Calculated properties

Q: What does HSE06 give for monoclinic Ge2BiSb3Te4Se4 [Cm] (remark: doubtful: it includes the strain energy of another functional's geometry)?
A: The energy of mixing from Ge2BiSb3Te8 and Ge2BiSb3Se8 in the Cm structure is 37.27 meV/atom.